Computed values

compound & case & method & remark & Fermi-contact term A_iso for Al-27, atom of highest spin density, q = +1 [MHz] \\
\hline
an O vacancy near the interface of amorphous Al2O3 on amorphous SiO2 & 5.2 Å into the amorphous Al2O3 from interface 1, at a site bonded to 4 Al & HSE06 & one site in one model; this method missed its lab check & 299.7 \\
V_O near the a-Al2O3/a-InGa3Zn2O8 interface & distance to interface 2 = 1.9 Å, in a-Al2O3, Al coordination number 2 & HSE06 & one site in one model; this method missed its lab check & 1087.8 \\
O vacancy near the interface of Al2O3 on cation-terminated In0.5Ga0.5As(001) & 4.5 Å into the amorphous Al2O3 from interface 2, the lower cation-terminated (001) face of In0.5Ga0.5As against Al2O3, at a site bonded to 3 Al & HSE06 & one site in one model; this method missed its lab check & 436.9 \\
an O vacancy near the interface of Al2O3 on Si(001) & 6.7 Å into the amorphous Al2O3 from interface 1, the upper (001) face of Si against Al2O3, at a site bonded to 3 Al & HSE06 & one site in one model; this method missed its lab check & 475.2 \\